Relaxed structures from a DFT study of Ta substituting for Ti at the coherent interface of C54 TiSi2(001) with O-terminated α-quartz SiO2(0001)

They can include metastable forms and reference structures, such as a clean host or a free molecule. Learned potentials proposed many of the starting structures, and made any amorphous part.

A periodic cell (O36Si53TaTi18), relaxed in r2SCAN with the first 18 atoms held:
108
Lattice="7.1153 4.1324 0 -7.1577 4.1324 0 -1.769 0.4366 24.2586" pbc="T T T"
Si -3.811 5.605 0.044
Si -1.422 1.471 0.061
Si 0.935 5.606 0.055
Si -5.928 4.084 0.247
Si -1.172 4.086 0.249
Si 3.59 4.079 0.243
Si -2.284 0.858 21.632
Si -4.676 4.954 21.62
Si 0.068 4.98 21.626
O -5.15 3.595 22.317
O -0.385 3.609 22.315
O -2.787 7.751 22.315
O -2.396 1.996 22.814
O -4.781 6.104 22.794
O -0.05 6.122 22.802
Ti -5.499 3.092 24.097
Ti -0.74 3.095 24.093
Ti -3.137 7.232 24.092
Ti -0.177 0.671 2.199
Si 2.19 2.065 2.244
Ti -2.578 4.804 2.2
Ti 2.181 4.803 2.191
Si -0.212 6.199 2.247
Si -2.569 2.069 2.251
Si -4.951 3.377 2.276
Si -0.193 3.376 2.278
Si 4.564 3.376 2.275
Si -0.147 2.058 4.39
Si -2.603 3.404 4.375
Si 2.156 3.407 4.362
Ti -4.956 4.799 4.385
Ti -0.197 4.802 4.388
Ti 4.56 4.798 4.388
Si -2.548 6.185 4.393
Si 2.213 6.181 4.379
Si -0.251 7.54 4.368
Si 0.971 1.324 6.506
Ti -1.384 2.721 6.535
Ti 3.371 2.734 6.524
Si -3.734 4.141 6.511
Si 1.027 4.114 6.497
Si 5.801 4.16 6.511
Si -1.44 5.432 6.509
Si 3.329 5.471 6.506
Ti 0.979 6.862 6.51
Ti -3.707 2.723 8.637
Ti 0.974 2.719 8.632
Si -3.817 5.483 8.649
Si 0.982 5.453 8.62
Si -1.395 1.331 8.707
Si -6.128 4.116 8.652
Si -1.361 4.107 8.683
Si 3.38 4.142 8.665
Ta -1.405 6.858 8.667
Si -4.974 3.338 10.669
Si -0.054 6.067 10.732
Si 2.131 2.007 10.765
Si -0.171 3.515 10.781
Si 4.495 3.461 10.794
Ti -2.645 4.789 10.785
Ti -0.093 0.617 10.928
Si -2.61 1.882 10.874
Ti 2.164 4.75 10.886
Si -1.554 3.057 12.544
Si 3.191 2.907 12.68
Ti -4.953 4.502 12.761
O -6.955 4.66 12.943
O 2.45 4.436 13.018
O -2.5 4.427 13.096
O -4.972 2.851 13.788
O -0.814 2.662 13.969
O -2.902 6.896 13.966
Si 2.473 5.523 14.302
Si -0.05 1.282 14.361
Si -2.369 5.444 14.431
O -0.869 5.538 14.942
O 3.948 5.5 14.944
O -5.684 5.58 14.943
O -0.838 0.508 15.528
O 1.527 4.878 15.459
O -3.299 4.812 15.586
Si 0.081 5.012 16.145
Si 4.816 4.938 16.171
Si -4.778 5.028 16.199
O -0.428 3.603 16.738
O -5.306 3.633 16.77
O 4.248 3.576 16.798
O -2.246 1.887 17.366
O 0.037 6.032 17.393
O -4.798 6.08 17.411
Si -1.344 3.076 17.974
Si 3.332 3.078 18.033
Si 0.936 7.212 18.017
O -7.143 4.21 18.633
O -2.315 4.215 18.573
O 2.403 4.245 18.625
O -5.191 2.579 19.189
O -0.396 2.57 19.177
O -2.873 6.66 19.206
Si -7.052 5.313 19.821
Si -2.296 5.277 19.802
Si 2.461 5.331 19.827
O -5.54 5.457 20.344
O -0.795 5.471 20.345
O -3.146 1.361 20.355
O -3.171 4.792 21.063
O -7.929 4.874 21.094
O 1.583 4.865 21.091

A periodic cell (O36Si53TaTi18), relaxed in r2SCAN with the first 18 atoms held:
108
Lattice="7.1153 4.1324 0 -7.1577 4.1324 0 -1.769 0.4366 24.2586" pbc="T T T"
Si -3.811 5.605 0.044
Si -1.422 1.471 0.061
Si 0.935 5.606 0.055
Si -5.928 4.084 0.247
Si -1.172 4.086 0.249
Si 3.59 4.079 0.243
Si -2.284 0.858 21.632
Si -4.676 4.954 21.62
Si 0.068 4.98 21.626
O -5.15 3.595 22.317
O -0.385 3.609 22.315
O -2.787 7.751 22.315
O -2.396 1.996 22.814
O -4.781 6.104 22.794
O -0.05 6.122 22.802
Ti -5.499 3.092 24.097
Ti -0.74 3.095 24.093
Ti -3.137 7.232 24.092
Ti -0.177 0.671 2.2
Si 2.189 2.062 2.242
Ti -2.578 4.803 2.199
Ti 2.181 4.802 2.192
Si -0.211 6.199 2.248
Si -2.568 2.069 2.251
Si -4.95 3.377 2.274
Si -0.193 3.375 2.276
Si 4.564 3.374 2.277
Si -0.15 2.058 4.39
Si -2.601 3.406 4.377
Si 2.16 3.402 4.359
Ti -4.951 4.798 4.385
Ti -0.201 4.8 4.388
Ti 4.563 4.798 4.387
Si -2.544 6.18 4.394
Si 2.217 6.183 4.378
Si -0.254 7.539 4.368
Si 0.954 1.289 6.492
Ti -1.382 2.718 6.54
Ti 3.368 2.733 6.524
Si -3.732 4.139 6.518
Si 1.046 4.148 6.479
Si 5.785 4.125 6.523
Si -1.42 5.464 6.525
Si 3.331 5.471 6.504
Ti 0.982 6.861 6.504
Ti -3.705 2.712 8.645
Ta 0.966 2.721 8.633
Si 0.972 5.467 8.611
Si -1.394 1.312 8.709
Si -6.132 4.092 8.65
Si -1.382 4.128 8.683
Si 3.392 4.135 8.663
Si -3.8 5.481 8.652
Ti -1.409 6.86 8.667
Si -4.971 3.342 10.674
Si -0.067 6.081 10.699
Si 2.15 2.007 10.785
Si 4.504 3.433 10.772
Si -0.189 3.567 10.806
Ti -2.645 4.802 10.798
Ti -0.088 0.614 10.928
Si -2.594 1.871 10.883
Ti 2.171 4.746 10.87
Si -1.557 3.055 12.558
Si 3.201 2.917 12.683
Ti -4.956 4.514 12.768
O -6.962 4.657 12.945
O 2.463 4.444 13.018
O -2.492 4.433 13.1
O -4.965 2.858 13.787
O -0.815 2.659 13.979
O -2.88 6.912 13.961
Si 2.48 5.529 14.301
Si -0.052 1.277 14.365
Si -2.361 5.456 14.431
O -0.861 5.541 14.943
O 3.954 5.508 14.947
O -5.683 5.575 14.94
O -0.836 0.505 15.535
O 1.534 4.882 15.457
O -3.295 4.827 15.585
Si 0.088 5.015 16.145
Si 4.818 4.941 16.175
Si -4.774 5.032 16.199
O -0.422 3.607 16.741
O -5.296 3.636 16.772
O 4.246 3.581 16.8
O -2.241 1.89 17.369
O 0.044 6.036 17.392
O -4.801 6.086 17.409
Si -1.339 3.08 17.974
Si 3.33 3.081 18.034
Si 0.942 7.216 18.017
O -7.139 4.214 18.631
O -2.312 4.219 18.571
O 2.401 4.249 18.626
O -5.19 2.583 19.192
O -0.394 2.574 19.18
O -2.875 6.662 19.207
Si -7.051 5.315 19.821
Si -2.296 5.28 19.802
Si 2.46 5.334 19.828
O -5.539 5.459 20.345
O -0.796 5.473 20.346
O -3.146 1.363 20.356
O -3.171 4.792 21.062
O -7.929 4.873 21.093
O 1.584 4.867 21.092

A periodic cell (O36Si53TaTi18), relaxed in r2SCAN with the first 18 atoms held:
108
Lattice="7.1153 4.1324 0 -7.1577 4.1324 0 -1.769 0.4366 24.2586" pbc="T T T"
Si -3.811 5.605 0.044
Si -1.422 1.471 0.061
Si 0.935 5.606 0.055
Si -5.928 4.084 0.247
Si -1.172 4.086 0.249
Si 3.59 4.079 0.243
Si -2.284 0.858 21.632
Si -4.676 4.954 21.62
Si 0.068 4.98 21.626
O -5.15 3.595 22.317
O -0.385 3.609 22.315
O -2.787 7.751 22.315
O -2.396 1.996 22.814
O -4.781 6.104 22.794
O -0.05 6.122 22.802
Ti -5.499 3.092 24.097
Ti -0.74 3.095 24.093
Ti -3.137 7.232 24.092
Ti -0.178 0.668 2.197
Si -2.57 2.065 2.249
Si 2.189 2.06 2.243
Ti -2.579 4.8 2.2
Ti 2.18 4.8 2.192
Si -0.211 6.197 2.248
Si -4.951 3.375 2.274
Si -0.194 3.372 2.278
Si 4.563 3.371 2.276
Si -0.146 2.05 4.39
Si -2.597 3.4 4.375
Si 2.159 3.4 4.359
Ti -4.954 4.794 4.385
Ti -0.197 4.797 4.387
Ti 4.567 4.794 4.388
Si -2.54 6.178 4.392
Si 2.213 6.18 4.378
Si -0.25 7.538 4.368
Si 0.974 1.318 6.508
Ti -1.383 2.714 6.537
Ti 3.371 2.724 6.519
Si 1.029 4.107 6.491
Si 5.788 4.119 6.524
Si -3.713 4.163 6.503
Si 3.316 5.431 6.492
Si -1.419 5.459 6.521
Ti 0.985 6.856 6.509
Ta -3.708 2.711 8.648
Ti 0.973 2.719 8.633
Si 0.973 5.445 8.607
Si -1.376 1.3 8.697
Si -6.14 4.112 8.653
Si -1.358 4.117 8.684
Si 3.394 4.109 8.662
Si -3.81 5.496 8.653
Ti -1.4 6.846 8.666
Si -5.03 3.329 10.7
Si -0.073 6.055 10.694
Si 2.116 2 10.768
Si 4.511 3.434 10.771
Si -0.175 3.507 10.79
Ti -2.653 4.776 10.785
Ti -0.104 0.613 10.931
Si -2.577 1.846 10.892
Ti 2.167 4.742 10.86
Si -1.557 3.067 12.552
Si 3.187 2.92 12.662
Ti -4.968 4.507 12.773
O -6.972 4.66 12.948
O 2.445 4.444 13.01
O -2.499 4.436 13.097
O -4.978 2.857 13.798
O -2.904 6.906 13.948
O -0.826 2.664 13.976
Si 2.466 5.523 14.298
Si -0.062 1.283 14.366
Si -2.373 5.458 14.427
O 3.94 5.501 14.945
O -5.693 5.581 14.941
O -0.876 5.551 14.945
O -0.846 0.509 15.534
O 1.517 4.873 15.45
O -3.306 4.826 15.58
Si 0.075 5.014 16.143
Si 4.807 4.939 16.173
Si -4.784 5.032 16.198
O -0.438 3.605 16.735
O -5.306 3.634 16.768
O 4.239 3.576 16.797
O -2.253 1.887 17.369
O 0.04 6.031 17.393
O -4.806 6.081 17.411
Si -1.348 3.075 17.973
Si 3.326 3.077 18.034
Si 0.938 7.213 18.017
O -7.143 4.209 18.632
O -2.317 4.215 18.574
O 2.399 4.245 18.627
O -5.19 2.58 19.188
O -0.396 2.569 19.173
O -2.875 6.659 19.204
Si -7.052 5.313 19.819
Si -2.297 5.278 19.802
Si 2.46 5.332 19.828
O -5.54 5.458 20.344
O -0.796 5.471 20.345
O -3.146 1.361 20.355
O -3.171 4.793 21.064
O -7.929 4.875 21.093
O 1.583 4.867 21.092

A periodic cell (O36Si53TaTi18), relaxed in r2SCAN with the first 18 atoms held:
108
Lattice="7.1153 4.1324 0 -7.1577 4.1324 0 -1.769 0.4366 24.2586" pbc="T T T"
Si -3.811 5.605 0.044
Si -1.422 1.471 0.061
Si 0.935 5.606 0.055
Si -5.928 4.084 0.247
Si -1.172 4.086 0.249
Si 3.59 4.079 0.243
Si -2.284 0.858 21.632
Si -4.676 4.954 21.62
Si 0.068 4.98 21.626
O -5.15 3.595 22.317
O -0.385 3.609 22.315
O -2.787 7.751 22.315
O -2.396 1.996 22.814
O -4.781 6.104 22.794
O -0.05 6.122 22.802
Ti -5.499 3.092 24.097
Ti -0.74 3.095 24.093
Ti -3.137 7.232 24.092
Ti -0.174 0.672 2.197
Si -2.567 2.069 2.249
Si 2.193 2.066 2.244
Ti -2.575 4.804 2.199
Ti 2.184 4.803 2.191
Si -0.208 6.201 2.247
Si -4.947 3.378 2.274
Si -0.19 3.377 2.278
Si 4.566 3.376 2.276
Si -0.139 2.052 4.388
Si -2.591 3.408 4.374
Si 2.167 3.408 4.361
Ti -4.944 4.801 4.386
Ti -0.189 4.801 4.389
Ti 4.573 4.798 4.389
Si -2.536 6.179 4.393
Si 2.225 6.179 4.376
Si -0.241 7.545 4.365
Si 0.986 1.328 6.505
Ti -1.373 2.721 6.526
Ti 3.383 2.735 6.517
Si -3.716 4.142 6.511
Si 1.042 4.115 6.499
Si 5.798 4.124 6.518
Si -1.41 5.463 6.523
Si 3.334 5.463 6.506
Ti 0.994 6.857 6.495
Ti -3.691 2.72 8.628
Ti 0.985 2.717 8.638
Si -6.085 4.099 8.623
Si -3.784 5.483 8.643
Si 0.986 5.462 8.61
Si -1.398 1.318 8.674
Si -1.352 4.12 8.672
Si 3.41 4.129 8.673
Ti -1.389 6.859 8.662
Si -4.951 3.32 10.658
Si -0.075 6.09 10.7
Ta -0.096 0.626 10.842
Si 2.152 2.007 10.775
Si -0.184 3.48 10.778
Si 4.57 3.457 10.808
Ti -2.624 4.788 10.79
Si -2.612 1.859 10.88
Ti 2.159 4.743 10.882
Si -1.585 3.053 12.543
Si 3.204 2.933 12.652
Ti -4.982 4.481 12.75
O 2.431 4.437 13.019
O -6.979 4.647 12.957
O -2.53 4.425 13.104
O -4.999 2.847 13.789
O -0.82 2.669 13.958
O -2.949 6.881 13.975
Si 2.452 5.519 14.303
Si -0.064 1.29 14.366
Si -2.395 5.437 14.438
O -0.894 5.544 14.948
O 3.928 5.504 14.947
O -5.695 5.582 14.94
O -0.855 0.52 15.533
O 1.505 4.875 15.458
O -3.316 4.799 15.597
Si 0.06 5.01 16.145
Si 4.797 4.94 16.174
Si -4.796 5.025 16.201
O -0.449 3.598 16.732
O -5.333 3.631 16.765
O 4.234 3.573 16.795
O -2.264 1.883 17.374
O 0.023 6.023 17.4
O -4.811 6.076 17.413
Si -1.355 3.07 17.975
Si 3.323 3.073 18.033
Si 0.923 7.205 18.02
O -7.153 4.201 18.641
O -2.321 4.21 18.579
O 2.397 4.24 18.628
O -5.193 2.575 19.183
O -0.398 2.564 19.171
O -2.876 6.656 19.202
Si -7.053 5.31 19.822
Si -2.297 5.276 19.803
Si 2.46 5.33 19.826
O -5.539 5.455 20.342
O -0.796 5.47 20.344
O -3.146 1.36 20.354
O -3.17 4.794 21.066
O -7.928 4.877 21.098
O 1.583 4.867 21.092

A periodic cell (O36Si53TaTi18), relaxed in r2SCAN with the first 18 atoms held:
108
Lattice="7.1153 4.1324 0 -7.1577 4.1324 0 -1.769 0.4366 24.2586" pbc="T T T"
Si -3.811 5.605 0.044
Si -1.422 1.471 0.061
Si 0.935 5.606 0.055
Si -5.928 4.084 0.247
Si -1.172 4.086 0.249
Si 3.59 4.079 0.243
Si -2.284 0.858 21.632
Si -4.676 4.954 21.62
Si 0.068 4.98 21.626
O -5.15 3.595 22.317
O -0.385 3.609 22.315
O -2.787 7.751 22.315
O -2.396 1.996 22.814
O -4.781 6.104 22.794
O -0.05 6.122 22.802
Ti -5.499 3.092 24.097
Ti -0.74 3.095 24.093
Ti -3.137 7.232 24.092
Ti -0.178 0.669 2.197
Si 2.19 2.06 2.244
Ti -2.578 4.8 2.198
Ti 2.18 4.8 2.191
Si -0.212 6.197 2.246
Si -2.57 2.068 2.251
Si -4.951 3.376 2.276
Si -0.194 3.372 2.279
Si 4.563 3.372 2.275
Si -0.146 2.047 4.391
Si -2.597 3.404 4.376
Si 2.164 3.405 4.358
Ti -4.95 4.795 4.391
Ti -0.195 4.797 4.388
Ti 4.566 4.795 4.388
Si -2.539 6.173 4.389
Si 2.216 6.172 4.377
Si -0.251 7.541 4.364
Si 0.976 1.326 6.518
Ti -1.379 2.714 6.531
Ti 3.379 2.719 6.506
Si -3.727 4.126 6.522
Si 1.032 4.102 6.49
Si 5.8 4.13 6.521
Si -1.425 5.451 6.521
Si 3.334 5.466 6.504
Ti 0.982 6.863 6.491
Ti 0.999 2.73 8.648
Si 3.448 4.109 8.618
Si -3.796 5.471 8.647
Si 0.948 5.461 8.568
Si -1.375 1.319 8.711
Ti -3.712 2.696 8.65
Si -6.114 4.103 8.656
Si -1.361 4.109 8.689
Ti -1.388 6.852 8.65
Si -4.986 3.308 10.698
Ta 2.177 4.733 10.707
Si -0.081 6.066 10.685
Si 2.153 1.995 10.789
Si 4.566 3.423 10.789
Si -0.175 3.525 10.814
Ti -2.643 4.777 10.802
Ti -0.083 0.632 10.946
Si -2.607 1.854 10.905
Si -1.567 3.056 12.561
Si 3.208 2.952 12.651
Ti -4.958 4.499 12.775
O 2.456 4.451 13.021
O -6.958 4.669 12.954
O -2.534 4.419 13.115
O -4.983 2.859 13.805
O -0.817 2.671 13.983
O -2.949 6.878 13.978
Si 2.468 5.526 14.304
Si -0.05 1.292 14.373
Si -2.387 5.441 14.444
O -0.882 5.545 14.941
O -5.679 5.584 14.944
O 3.943 5.505 14.952
O -0.84 0.515 15.537
O 1.517 4.881 15.458
O -3.299 4.807 15.611
Si 0.071 5.016 16.143
Si 4.812 4.941 16.178
Si -4.783 5.029 16.209
O -0.436 3.606 16.737
O -5.318 3.636 16.775
O 4.247 3.577 16.802
O -2.251 1.888 17.374
O 0.028 6.033 17.394
O -4.806 6.085 17.418
Si -1.347 3.078 17.976
Si 3.329 3.08 18.036
Si 0.927 7.211 18.022
O -7.151 4.209 18.638
O -2.317 4.217 18.577
O 2.402 4.25 18.626
O -5.197 2.58 19.192
O -0.396 2.572 19.177
O -2.876 6.662 19.21
Si -7.053 5.315 19.822
Si -2.297 5.28 19.804
Si 2.459 5.334 19.828
O -5.54 5.457 20.344
O -0.795 5.473 20.346
O -3.147 1.363 20.356
O -3.171 4.793 21.066
O -7.928 4.877 21.098
O 1.584 4.865 21.092

A periodic cell (O36Si53TaTi18), relaxed in r2SCAN with the first 18 atoms held:
108
Lattice="7.1153 4.1324 0 -7.1577 4.1324 0 -1.769 0.4366 24.2586" pbc="T T T"
Si -3.811 5.605 0.044
Si -1.422 1.471 0.061
Si 0.935 5.606 0.055
Si -5.928 4.084 0.247
Si -1.172 4.086 0.249
Si 3.59 4.079 0.243
Si -2.284 0.858 21.632
Si -4.676 4.954 21.62
Si 0.068 4.98 21.626
O -5.15 3.595 22.317
O -0.385 3.609 22.315
O -2.787 7.751 22.315
O -2.396 1.996 22.814
O -4.781 6.104 22.794
O -0.05 6.122 22.802
Ti -5.499 3.092 24.097
Ti -0.74 3.095 24.093
Ti -3.137 7.232 24.092
Ti -0.182 0.666 2.197
Si 2.184 2.059 2.244
Ti -2.583 4.797 2.197
Ti 2.176 4.798 2.191
Si -0.216 6.195 2.248
Si -2.574 2.063 2.25
Si -4.956 3.372 2.276
Si -0.198 3.371 2.278
Si 4.559 3.37 2.276
Si -0.159 2.047 4.389
Si -2.61 3.403 4.373
Si 2.144 3.402 4.359
Ti -4.966 4.793 4.388
Ti -0.208 4.796 4.39
Ti 4.551 4.793 4.389
Si -2.558 6.171 4.388
Si 2.204 6.174 4.381
Si -0.261 7.538 4.368
Si 0.954 1.316 6.508
Ti -1.397 2.705 6.528
Ti 3.358 2.729 6.51
Si -3.745 4.126 6.509
Si 1.019 4.11 6.5
Si 5.774 4.12 6.521
Si -1.432 5.459 6.513
Si 3.313 5.457 6.511
Ti 0.967 6.851 6.504
Ti -3.714 2.714 8.643
Ti 0.958 2.714 8.634
Si -6.155 4.102 8.648
Si -1.353 4.108 8.644
Si -3.865 5.481 8.612
Si 0.958 5.454 8.627
Si -1.404 1.301 8.705
Si 3.383 4.121 8.666
Ti -1.426 6.845 8.651
Si -5 3.317 10.669
Ta -2.651 4.786 10.729
Si -0.14 6.057 10.727
Si 2.123 2.007 10.758
Si 4.514 3.4 10.771
Si -0.179 3.533 10.789
Si -2.612 1.894 10.885
Ti -7.263 4.725 10.947
Ti 2.163 4.738 10.892
Si -1.535 3.041 12.559
Si 3.187 2.908 12.672
Ti -4.935 4.499 12.756
O -6.944 4.653 12.948
O 2.446 4.435 13.027
O -2.476 4.422 13.109
O -4.948 2.856 13.79
O -2.879 6.905 13.94
O -0.799 2.654 13.988
Si 2.486 5.525 14.306
Si -0.035 1.273 14.369
Si -2.35 5.46 14.428
O 3.965 5.495 14.94
O -5.667 5.571 14.942
O -0.851 5.553 14.941
O -0.823 0.5 15.537
O 1.542 4.891 15.47
O -3.279 4.834 15.587
Si 0.093 5.024 16.149
Si 4.829 4.939 16.173
Si -4.759 5.032 16.201
O -0.42 3.617 16.743
O -5.28 3.636 16.778
O 4.255 3.581 16.802
O -2.235 1.894 17.362
O 0.045 6.046 17.394
O -4.793 6.088 17.41
Si -1.338 3.085 17.973
Si 3.336 3.085 18.035
Si 0.948 7.223 18.019
O -7.133 4.223 18.627
O -2.314 4.222 18.571
O 2.405 4.253 18.624
O -5.191 2.586 19.198
O -0.396 2.579 19.181
O -2.873 6.665 19.21
Si -7.05 5.32 19.821
Si -2.296 5.281 19.802
Si 2.461 5.335 19.829
O -5.539 5.463 20.347
O -0.795 5.473 20.346
O -3.146 1.364 20.357
O -3.172 4.792 21.062
O -7.93 4.874 21.09
O 1.583 4.865 21.091

A periodic cell (O36Si53TaTi18), relaxed in r2SCAN with the first 18 atoms held:
108
Lattice="7.1153 4.1324 0 -7.1577 4.1324 0 -1.769 0.4366 24.2586" pbc="T T T"
Si -3.811 5.605 0.044
Si -1.422 1.471 0.061
Si 0.935 5.606 0.055
Si -5.928 4.084 0.247
Si -1.172 4.086 0.249
Si 3.59 4.079 0.243
Si -2.284 0.858 21.632
Si -4.676 4.954 21.62
Si 0.068 4.98 21.626
O -5.15 3.595 22.317
O -0.385 3.609 22.315
O -2.787 7.751 22.315
O -2.396 1.996 22.814
O -4.781 6.104 22.794
O -0.05 6.122 22.802
Ti -5.499 3.092 24.097
Ti -0.74 3.095 24.093
Ti -3.137 7.232 24.092
Ti -0.18 0.667 2.197
Si 2.186 2.06 2.243
Ti -2.581 4.8 2.198
Ti 2.178 4.799 2.19
Si -0.214 6.196 2.247
Si -2.572 2.065 2.251
Si -4.953 3.373 2.274
Si -0.195 3.371 2.278
Si 4.561 3.371 2.277
Si -0.153 2.049 4.39
Si -2.605 3.403 4.375
Si 2.154 3.401 4.357
Ti -4.958 4.794 4.384
Ti -0.203 4.797 4.389
Ti 4.56 4.794 4.389
Si -2.548 6.174 4.393
Si 2.211 6.175 4.378
Si -0.256 7.538 4.368
Si 0.966 1.312 6.504
Ti -1.39 2.713 6.534
Ti 3.365 2.727 6.516
Si -3.737 4.136 6.51
Si 1.024 4.108 6.49
Si 5.78 4.118 6.526
Si -1.426 5.458 6.524
Si 3.323 5.462 6.504
Ti 0.978 6.854 6.503
Ti -3.706 2.711 8.63
Ti 0.955 2.715 8.62
Si -6.136 4.099 8.642
Si 0.97 5.443 8.607
Si -3.813 5.482 8.639
Si -1.394 1.308 8.698
Si -1.375 4.12 8.676
Si 3.386 4.122 8.656
Ti -1.407 6.848 8.666
Si 2.103 2.051 10.723
Si -4.988 3.292 10.659
Si -0.067 6.062 10.701
Si 4.516 3.449 10.761
Si -0.175 3.527 10.777
Ti -2.674 4.783 10.792
Ti -0.091 0.617 10.907
Si -2.607 1.859 10.867
Ti 2.166 4.734 10.87
Si -1.555 3.045 12.531
Si 3.229 2.888 12.68
Ta -4.898 4.572 12.724
O 2.473 4.423 13.021
O -6.947 4.669 12.961
O -2.528 4.42 13.108
O -4.95 2.851 13.779
O -2.795 6.96 13.936
O -0.822 2.667 13.969
Si 2.491 5.511 14.292
Si -0.063 1.296 14.381
Si -2.352 5.486 14.419
O -0.848 5.519 14.925
O 3.957 5.519 14.951
O -5.691 5.582 14.956
O -0.838 0.516 15.548
O 1.543 4.884 15.456
O -3.295 4.875 15.579
Si 0.095 5.012 16.14
Si 4.813 4.949 16.183
Si -4.769 5.049 16.213
O -0.414 3.607 16.744
O -5.278 3.643 16.774
O 4.24 3.588 16.804
O -2.245 1.901 17.374
O 0.049 6.047 17.376
O -4.806 6.097 17.424
Si -1.337 3.087 17.978
Si 3.33 3.092 18.044
Si 0.946 7.223 18.012
O -7.135 4.223 18.619
O -2.308 4.232 18.566
O 2.399 4.26 18.628
O -5.193 2.59 19.193
O -0.396 2.578 19.184
O -2.872 6.672 19.212
Si -7.051 5.317 19.819
Si -2.295 5.286 19.803
Si 2.46 5.343 19.833
O -5.539 5.459 20.344
O -0.793 5.475 20.344
O -3.145 1.369 20.356
O -3.172 4.792 21.058
O -7.931 4.869 21.086
O 1.584 4.87 21.093

A slab (O36Si53TaTi18, net moment 0.8 μB), relaxed in r2SCAN with the first 18 atoms held:
108
Lattice="7.1153 4.1324 0 -7.1577 4.1324 0 0 0 37.04" pbc="T T F"
Si -4.676 4.954 15.169
Si 0.068 4.98 15.175
Si 4.831 4.99 15.181
O -5.15 3.595 15.866
O -0.385 3.609 15.864
O 4.371 3.619 15.863
O 2.377 1.972 16.343
O -2.396 1.996 16.363
O -0.05 6.122 16.351
Ti -0.74 3.095 17.642
Ti 4.021 3.1 17.641
Ti 1.616 7.224 17.646
Si -3.191 1.908 17.869
Si 1.578 1.91 17.852
Si -0.834 6.043 17.862
Si -0.539 0.388 18.054
Si -2.941 4.523 18.057
Si 1.821 4.516 18.051
O -0.459 1.626 6.486
O -2.864 5.766 6.491
O 1.908 5.768 6.487
O -0.681 2.888 7.469
O 4.079 2.895 7.475
O 1.686 7.028 7.472
Si -0.055 1.503 8.046
Si -2.456 5.64 8.05
Si 2.308 5.641 8.047
O 1.453 1.464 8.558
O -0.947 5.593 8.556
O 3.814 5.596 8.562
O -0.905 0.632 9.107
O -3.308 4.773 9.113
O 1.453 4.772 9.105
Si -4.786 4.984 9.725
Si -0.023 4.98 9.72
Si 4.736 4.978 9.725
O -5.322 3.572 10.293
O -0.553 3.564 10.285
O 4.198 3.567 10.294
O -2.349 1.848 10.997
O 2.395 1.857 10.996
O 0 5.983 10.993
Si -1.418 3.038 11.551
Si 3.329 3.041 11.558
Si 0.926 7.173 11.555
O 0.027 0.053 12.187
O -2.357 4.189 12.173
O 2.397 4.193 12.188
O -0.423 2.545 12.726
O 4.318 2.539 12.733
O 1.922 6.679 12.729
Si 0.103 1.162 13.361
Si -2.298 5.289 13.355
Si 2.457 5.301 13.365
O 1.61 1.321 13.904
O -0.797 5.472 13.904
O 3.959 5.484 13.915
O -3.164 4.827 14.638
O 1.584 4.858 14.649
O -0.771 0.734 14.65
Ti -4.344 5.245 20.009
Ti 0.413 5.242 20.005
Ti 5.173 5.243 20.009
Si -4.335 2.505 20.061
Si 0.427 2.506 20.055
Si -1.963 3.817 20.086
Si 2.794 3.819 20.088
Si -1.978 6.641 20.058
Si 0.395 7.949 20.085
Ti 0.442 1.104 22.2
Si -1.911 2.49 22.196
Si 2.842 2.495 22.204
Si -4.378 3.843 22.181
Si 0.39 3.846 22.175
Si 5.145 3.851 22.178
Ti -1.967 5.242 22.201
Ti 2.788 5.241 22.207
Si 0.447 6.62 22.199
Si -0.8 1.754 24.312
Ti -3.147 3.182 24.325
Ti 1.607 3.162 24.334
Si -5.492 4.56 24.345
Si -0.736 4.572 24.308
Si 4.033 4.595 24.321
Si -3.218 5.875 24.328
Si 1.567 5.926 24.349
Ti -0.791 7.298 24.323
Si -0.681 0.411 26.447
Ti -0.796 3.181 26.416
Si 1.611 1.78 26.502
Ta 4.001 3.168 26.487
Si -3.137 4.549 26.52
Si 1.622 4.56 26.465
Si -0.795 5.894 26.454
Si 3.926 5.947 26.455
Ti 1.6 7.311 26.548
Ti -1.908 1.166 28.508
Si 0.346 2.514 28.474
Si -1.918 4.031 28.597
Si 2.771 3.981 28.603
Ti 0.451 5.225 28.618
Si -1.773 6.607 28.615
Ti -4.369 5.274 28.704
Si 2.824 6.487 28.688
Si 0.353 7.976 28.767
Si -2.779 2.854 30.417
Si 1.571 3.106 30.389
Ti -0.319 1.408 30.549
